With PBEsol, we obtain for Ga3AlN2P2 (Cm) (uniaxial [010] strain of -0.75%) (remark: without LO-TO splitting) a highest phonon wavenumber at q = 0 (without LO–TO splitting) of 558 cm⁻¹.
Calculations on ZrSnO4 (Cmmm) with LDA (remark: without LO-TO splitting) yield a highest phonon wavenumber at q = 0 (without LO–TO splitting) of 759 cm⁻¹.